compound  symmetry  case  method  result
AlB2-type MgB2  P6/mmm  +1.5% shear strain between [1-100] and [11-20]  DFT (r2SCAN)  lowest optical phonon at the zone centre (negative if imaginary) 335.2 cm⁻¹
orthorhombic Ag3Au2  Immm  -  DFT-PBEsol  lowest optical phonon at the zone centre (negative if imaginary) 50.05 cm⁻¹
trigonal SnZrHfSe6  P312  -  optB88-vdW  lowest optical phonon at the zone centre (negative if imaginary) 35.51 cm⁻¹
tetragonal ordered Sc0.2Ga0.8N  I4/m  -  DFT-PBEsol  lowest optical phonon at the zone centre (negative if imaginary) 61.54 cm⁻¹; mean electronic relative permittivity 8.850; long-wavelength refractive index (mean over directions) 2.975
tetragonal Pt3Fe  I4/mmm  -  DFT (r2SCAN)  lowest optical phonon at the zone centre (negative if imaginary) 96.45 cm⁻¹
rhombohedral YSrB2O6  R-3  -  DFT-PBEsol  lowest optical phonon at the zone centre (negative if imaginary) 103.3 cm⁻¹
LaFe2Ge2  I4/mmm  +0.8% uniaxial strain along [100]  hybrid DFT (HSE06)  lowest optical phonon at the zone centre (negative if imaginary) 104.5 cm⁻¹
rhombohedral PtCo  R-3m  cell parameters taken from RhPt  PET-OMat-S (machine-learned potential)  lowest optical phonon at the zone centre (negative if imaginary) 41.76 cm⁻¹
trigonal ordered ZnSe0.5Te0.5  P3m1  -  Stillinger-Weber (force field)  lowest optical phonon at the zone centre (negative if imaginary) 76.24 cm⁻¹
Li2ZnSiSe4  I-4  -  PET-MAD-S 1.6 (machine-learned potential)  lowest optical phonon at the zone centre (negative if imaginary) 66.27 cm⁻¹
rhombohedral AlInMgO4  R3m  -  DFT-PBEsol  lowest optical phonon at the zone centre (negative if imaginary) 117.7 cm⁻¹; mean electronic relative permittivity 3.642; long-wavelength refractive index (mean over directions) 1.908; birefringence (extraordinary less ordinary index) -0.090
triclinic gallium trichloride (GaCl3)  P-1  pressure: 1.5 GPa  HSE06+D3  lowest optical phonon at the zone centre (negative if imaginary) 47.64 cm⁻¹